Simulation summary

When Bi3Te2Se in P3m1 (-1.5% uniaxial strain along [1-100]) is calculated with DFT (LDA), the V/N is 31.3 Å³/atom.